r2SCAN+rVV10 predicts that a pseudomorphic Pb film on Mo(100) (remark: this method missed its lab check on wetting; the slab's magnetism may be an artefact) has an energy per atom to add monolayer 1 from the unstrained bulk metal (negative if it wets) of -1.26 eV, an energy per atom to add monolayer 2 from the unstrained bulk metal of -0.07 eV, an energy per atom to add monolayer 3 from the unstrained bulk metal of 0.25 eV, a change in surface energy from the first monolayer, against the bulk metal of -2.05 J/m², a binding energy per atom of the first monolayer against free atoms (positive if bound) of 4.36 eV and an energy per atom to bury the first monolayer under the substrate's top layer of 3.37 eV.